{"compound": "electron-induced ion-pair dissociation of gaseous Ru(CO)₄(PF₃) into CO⁺ and Ru(CO)₃(PF₃)⁻", "method": "B2GP-PLYP-D3(BJ)//ωB97X-D3(BJ)", "remark": "not checked against measurements", "thermochemical threshold energy at 0 K [eV]": 13.36}
{"compound": "electron-impact fragmentation of IrF₄ gas into the cation IrF₃⁺ and the atomic anion F⁻", "method": "r2SCAN-D4//ωB97X-D3(BJ)", "remark": "not checked against measurements; includes a large, rough spin-orbit shift; a ground state's spin is unsure", "thermochemical threshold energy at 0 K [eV]": 11.63}
{"compound": "gas-phase dissociative ionization e⁻ + Te(SiMe3)2 → Te(SiMe3) + SiMe3⁺ + 2 e⁻", "method": "B2GP-PLYP-D3(BJ)//ωB97X-D3(BJ)", "remark": "not checked against measurements", "thermochemical threshold energy at 0 K [eV]": 9.15}
{"compound": "gas-phase dissociative ionization e⁻ + RuCpH(CO) → RuH(CO) + Cp⁺ + 2 e⁻", "method": "ωB97M-V//ωB97X-D3(BJ)", "remark": "not checked against measurements", "thermochemical threshold energy at 0 K [eV]": 12.07}
{"compound": "gas-phase dissociative ionization e⁻ + SiMe2(vinyl) → SiMe(vinyl)⁺ + CH3 + 2 e⁻", "method": "CCSD(T)//ωB97X-D3(BJ)", "remark": "not checked against measurements", "thermochemical threshold energy at 0 K [eV]": 10.39}
{"compound": "the gas-phase dissociative ionization e⁻ + AuMe2 → AuMe⁺ + CH3 + 2 e⁻", "method": "r2SCAN-D4//ωB97X-D3(BJ)", "remark": "not checked against measurements", "thermochemical threshold energy at 0 K [eV]": 10.61}
{"compound": "dissociative attachment process e + SO₂Br₂ → O + SOBr₂⁻ in the gas phase", "method": "r2SCAN-D4//ωB97X-D3(BJ)", "remark": "not checked against measurements", "thermochemical threshold energy at 0 K [eV]": 1.22}
{"compound": "dissociative attachment process e + C₂H₅Br → H + CH₃CHBr⁻ in the gas phase", "system": "parent molecule: bromoethane", "method": "PBE0-D3(BJ)//ωB97X-D3(BJ)", "remark": "not checked against measurements", "thermochemical threshold energy at 0 K [eV]": 3.45}
{"compound": "the gas-phase dissociative electron attachment e⁻ + nBuNH2 → CH3CH2CH2CH2NH + H⁻", "system": "parent molecule: butylamine", "method": "PBE0-D3(BJ)//ωB97X-D3(BJ)", "remark": "not checked against measurements", "thermochemical threshold energy at 0 K [eV]": 3.46}
{"compound": "electron-impact fragmentation of CHF₂Cl gas into the cation CF₂Cl⁺ and the atomic anion H⁻", "method": "B2GP-PLYP-D3(BJ)//ωB97X-D3(BJ)", "remark": "not checked against measurements", "thermochemical threshold energy at 0 K [eV]": 12.21}
{"compound": "gas-phase dissociative attachment (e + GeCl(OH) → OH + GeCl⁻)", "method": "ωB97M-V//ωB97X-D3(BJ)", "remark": "not checked against measurements", "thermochemical threshold energy at 0 K [eV]": 3.22}
{"compound": "process SI(g) + e⁻ → S(g) + I⁺(g) + 2e⁻", "method": "PBE0-D3(BJ)//ωB97X-D3(BJ)", "remark": "not checked against measurements", "thermochemical threshold energy at 0 K [eV]": 12.70}